According to r2SCAN+rVV10, VZrS<sub>3</sub>Se (space group P3m1, no. 156) has a lowest ω<sub>opt</sub>(Γ) (< 0 if imaginary) of -73.70 cm⁻¹.
According to r2SCAN, Zn<sub>3</sub>Al (space group R-3m, no. 166) (+3% biaxial strain parallel to (0001), zero out-of-plane strain) has a lowest ω<sub>opt</sub>(Γ) (< 0 if imaginary) of 88.34 cm⁻¹.
According to PET-OMAD-S (machine-learned potential), Zn<sub>2</sub>Be<sub>3</sub>SeTe<sub>4</sub> (space group R3m, no. 160) has an elastic stiffness coefficient c<sub>44</sub> of 28.94 GPa, a Hill-averaged Poisson ratio of 0.262, a polycrystalline P-wave velocity of 4.318 km s⁻¹, a S-wave velocity of the polycrystalline material of 2.453 km s⁻¹ and a θ<sub>D</sub> from elastic constants of 284.2 K.
At the PET-OMat-S (machine-learned potential) level, AlCu<sub>4</sub>Sc (space group F-43m, no. 216) shows an average volume per atom of 14 Å3/atom.